We ran HSE06 hybrid DFT on ordered Ba0.5Ca0.5Y2O4 (F-43m, no. 216) and found that its θD from elastic constants is 392.5 K.
When ordered BaSr0.5Ca0.5Bi (P-4m2, no. 115) is calculated with PET-OMat-S (machine-learned potential), the θD from elastic constants is 144.2 K.
We ran MACE-MPA-0 (machine-learned potential) on ordered GaAs0.375P0.125Sb0.5 (R-3m, no. 166) and found that its θD from elastic constants is 235.5 K.
When ordered In0.6Ga0.4As (C2, no. 5) is calculated with DFT (PBEsol), the θD from elastic constants is 267.4 K.
When NiSiZr (Imm2, no. 44) is calculated with DFT (PBEsol), the θD from elastic constants is 517.9 K.
When Au5Cu2 (C2/c, no. 15) is calculated with DFT (PBEsol), the θD from elastic constants is 168.5 K.
When Cu4Ni2SbSn7 (Pm, no. 6) is calculated with PET-OMat-S (machine-learned potential), the θD from elastic constants is 225.3 K.
When Co6NiPd2 (C2/m, no. 12) is calculated with EAM (force field), the θD from elastic constants is 353.3 K.
We ran DFT (PBEsol) on NiAuIn2 (P-3m1) and found that its θD from elastic constants is 205.4 K.
We ran r2SCAN meta-GGA on CoNb2Si2 (Immm, no. 71) and found that its θD from elastic constants is 605.1 K.
We ran DFT (PBEsol) on Co5MoTi6 (Cmmm, no. 65) and found that its θD from elastic constants is 441.9 K.
We ran SevenNet-l3i5 (machine-learned potential) on AgCd3Cu2Mg2 (C222, no. 21) and found that its θD from elastic constants is 164.7 K.
We ran r2SCAN meta-GGA on Br4Cl2KMgSb (C2, no. 5) and found that its θD from elastic constants is 143.7 K.
When CuAlSeTe (Cc) is calculated with DFT (PBEsol), the θD from elastic constants is 265.9 K.
When YSc2Al (P4mm) is calculated with DFT (PBEsol), the θD from elastic constants is 341.3 K.
We ran DFT (PBEsol) on Ge4Ir2LaSr (Amm2, no. 38) and found that its θD from elastic constants is 241.2 K.